Computed values

crystal, symmetry, theory, result
GeTeSe, "Pmm2, #25", r2SCAN+rVV10, "band centre from the Fermi level (filled shells, Te 5p) -3.15 eV; electrons per atom (filled shells, Se 4p) 4.4; band centre from the Fermi level (filled shells, Se 4p) -3.48 eV"
TiUCsTe₅, "Pmma, #51", r2SCAN+rVV10, "band centre from the Fermi level (filled shells, Ti 3d) -2.29 eV; electrons per atom (filled shells, Te 5s) 1.8; band centre from the Fermi level (filled shells, Te 5s) -11.03 eV; electrons per atom (filled shells, Te 5p) 4.4; band centre from the Fermi level (filled shells, Te 5p) -2.56 eV"
Ni₂EuP₄, "Fddd, #70", DFT-r2SCAN, "band centre from the Fermi level (filled shells, P 3p) -4.87 eV"
SnTa3Te6, P63/mcm, r2SCAN+rVV10, "band centre from the Fermi level (filled shells, Te 5s) -11.66 eV; electrons per atom (filled shells, Te 5p) 4.2; band centre from the Fermi level (filled shells, Te 5p) -3.26 eV"